Calculated properties

At the DFT-r2SCAN level, NbWS4 (space group P-6m2) shows an electronic density of states near the Fermi level (within about 0.2 eV) of 0.418 states/eV per atom.
At the WC level, zinc-blende Sn0.5Ge0.5 (remark: doubtful) shows an electronic density of states near the Fermi level (within about 0.2 eV) of 0.043 states/eV per atom.
According to DFT-PBE, Ti2HfCN2 (space group Immm) (at 4 GPa) has an electronic density of states near the Fermi level (within about 0.2 eV) of 0.330 states/eV per atom.
At the DFT-PBE level, B2 cobalt aluminide shows an electronic density of states near the Fermi level (within about 0.2 eV) of 0.422 states/eV per atom and an average vF of 3.152 10⁵ m/s.
According to rSCAN, TiCoNi2Si4 (space group Pm) has an electronic density of states near the Fermi level (within about 0.2 eV) of 0.507 states/eV per atom.
At the revTPSS level, La2RuAlO6 (space group P4/mmm) (at 12 GPa) shows an electronic density of states near the Fermi level (within about 0.2 eV) of 0.340 states/eV per atom.
According to DFT-PBE, Hf4CN3 (space group R-3m) (+3% uniaxial strain along [0001], other dimensions held) has an electronic density of states near the Fermi level (within about 0.2 eV) of 0.275 states/eV per atom.
According to DFT-PBE, a sheet of WTiSe3Te (-1.5% biaxial strain in its plane) has an electronic density of states near the Fermi level (within about 0.2 eV) of 0.558 states/eV per atom, a strain-induced change in total energy of 5.703 meV per atom and an average in-plane stress (tensile positive) of -1.729 N/m.
At the DFT-PBEsol level, AgAl4 (space group I4/mmm) (on the lattice of CuAl4) shows an electronic density of states near the Fermi level (within about 0.2 eV) of 0.306 states/eV per atom, a direction-averaged Drude plasma frequency of 8.893 eV, an in-plane Drude plasma frequency of 9.646 eV, an intraband plasma frequency ωp (E ∥ c) of 7.151 eV, a directionally averaged resistivity–mean free path product of 7.556 10⁻¹⁶ Ω m² and a ρλ figure of merit for basal-plane transport of 6.641 10⁻¹⁶ Ω m².
According to DFT-r2SCAN, V3CN2 (space group R32) (on the lattice of Nb3CN2) has an electronic density of states near the Fermi level (within about 0.2 eV) of 0.811 states/eV per atom.
Measurements on Al (Fm-3m) find a shear modulus of 25 GPa (fcc, 298 K), a Young's modulus of 72 GPa (pure, soft), a C11 of 106.9 GPa (single crystal, 293 K, ultrasonic) and a C12 of 62.6 GPa (single crystal, 293 K, ultrasonic). At the RPBE level, aluminum (space group Fm-3m) shows an electronic density of states near the Fermi level (within about 0.2 eV) of 0.382 states/eV per atom, an average vF of 14.92 10⁵ m/s, a modulus of rigidity (Hill average) of 36.22 GPa, a VRH Young's modulus of 94.44 GPa, a c11 of 124.5 GPa and a c12 of 57.97 GPa.
According to DFT-PBE, Mg7Sn (space group P-6m2) has an electronic density of states near the Fermi level (within about 0.2 eV) of 0.458 states/eV per atom.
According to RPBE, TiWPtCu (space group P4mm) has an electronic density of states near the Fermi level (within about 0.2 eV) of 1.128 states/eV per atom and an average vF of 1.885 10⁵ m/s.
According to LDA (VWN), tetranickel nitride (space group Pm-3m) has an electronic density of states near the Fermi level (within about 0.2 eV) of 1.581 states/eV per atom, a degree of spin polarisation around EF of -39.08 % and a maximum atom-resolved spin moment of 0.586 μ_B.
At the TPSS level, rock-salt silver fluoride (+2.4% uniaxial strain along [001], other dimensions held) (remark: doubtful) shows an electronic density of states near the Fermi level (within about 0.2 eV) of 0.175 states/eV per atom.
According to DFT-PBE, Sr2RuNbO6 (space group I4/m) (+2.25% biaxial strain in the (001) plane, other dimensions held) has an electronic density of states near the Fermi level (within about 0.2 eV) of 0.345 states/eV per atom, a degree of spin polarisation around EF of -87.18 %, a maximum atom-resolved spin moment of 0.772 μ_B, a strain-induced change in total energy of 13.94 meV per atom and an average in-plane normal stress (+ tensile, − compressive) of 7.722 GPa.